Simulation summary

formula; symmetry; system; functional; remark; result; expt.
Hf6FeSb2; P-62m; -; r²SCAN; -; formation enthalpy -0.44 eV atom⁻¹; -
K3VO4 (potassium orthovanadate); P213; -; r²SCAN; -; "ε_inf 2.68; frequency of the lowest-lying optical mode -56 1/cm; max. Gamma-point phonon frequency (incl. LO/TO splitting) 899 1/cm"; -
MgIn2Se4; P-1; -; r2SCAN+rVV10; -; mean atomic volume 27.2 A^3/atom; -
NiCuZn; Imm2; -; PBEsol; -; magnetic moment per atom 0.00 μB per atom; -
Cd5(BO3)3F; Cm; -; at 0 K, r2SCAN; -; "maximum rij^S 3.03 pm/V; constant-strain EO figure of merit n³r in the most favorable direction 20.0 pm/V; maximum ratio of clamped n³r to the dielectric constant in the field direction 1.72 pm/V"; -
Rb4Ta3SbO12; R-3m; -; r²SCAN; -; "mass density 6.54 g cm⁻³; energy relative to competing phases 11 meV atom⁻¹; cohesion energy 5.74 eV atom⁻¹"; -
P4S; Amm2; -; r²SCAN; -; static dielectric constant κ 5.7; -
DyTl; Pm-3m; -; r²SCAN; -; formation enthalpy -0.45 eV atom⁻¹; -
perovskite BaZrS3; Pnma; -; G0W0 with spin-orbit coupling; -; computed Eg 2.07 eV; band gap 1.73 eV (perovskite, direct, UV-Vis and photoluminescence)
TlScOF2; P4/mmm; -; PBEsol; without LO-TO splitting; highest optical phonon frequency at Γ 390 1/cm; -
CaCoGe2; Cmcm; -; anisotropic Eliashberg theory in PBEsol; -; anisotropic Eliashberg Tc 2.8 K; -
rock-salt ScN; Fm-3m; -; r2SCAN+rVV10; -; "mass density 4.33 g cm⁻³; energy relative to competing phases -289 meV atom⁻¹; cohesion energy 6.76 eV atom⁻¹"; density 4.21 g/cm³ (B1), cohesive energy 6.7 eV per atom (rock-salt)
KLiMgS2; I-4m2; -; DD-r2SCANH; -; computed Eg 5.53 eV; -
Na2HgTiO4; P2/c; temperature: 300; r²SCAN; -; "maximum directional lattice thermal conductivity at 300 K from the Boltzmann transport equation with r2SCAN 4.27 W/m·K; 300 K lattice thermal conductivity (LTC) in the lowest-κ direction from r2SCAN Boltzmann transport calculations 1.80 W/m·K; max-to-min anisotropy ratio of the phonon thermal conductivity at 300 K from r²SCAN BTE calculations 2.37; κL (avg., isotopically pure, 300 K, r2SCAN-BTE) 2.87 W/m·K; r2SCAN average phonon linewidth-to-frequency ratio at 300 K 3.6 %; wave-like tunneling fraction of the lattice thermal conductivity at 300 K from the Boltzmann transport equation with r2SCAN 16 %"; -
TlSbTe2 (thallium antimony telluride); R-3m; -; HSE06+D3; -; formation enthalpy -0.22 eV atom⁻¹; -
Ge2ON2; Cmc21; -; r²SCAN; -; bulk elastic modulus 85 GPa; -